Simulation summary

compound  symmetry  case  method  remark  ⁹¹Zr isotropic hyperfine coupling constant [MHz]
monoclinic zirconium dioxide  -  vanadium dopant on a Zr site, charge +2, spin 1/2, about C1 symmetry, nucleus: Zr with 7 O at 2.01 to 2.32 Å, 2.15 Å from the atom with the most spin  HSE06  hardly checked against measurements for such a metal; a lower, rearranged state exists; the isotropic part is numerically unsure by about 3 MHz; the isotropic part lacks core polarization  12.0
HfZrO4  Pc  Y on Zr's site, polar orthorhombic phase, Hf and Zr in alternate (001) planes, charge 0, spin 1/2, about C1 symmetry, nucleus: Zr with 7 O at 1.98 to 2.27 Å, 3.12 Å from the atom with the most spin  PBEsol on HSE06 geometries  a lower, rearranged state exists; the isotropic part is numerically unsure by about 3 MHz; the isotropic part lacks core polarization  2.14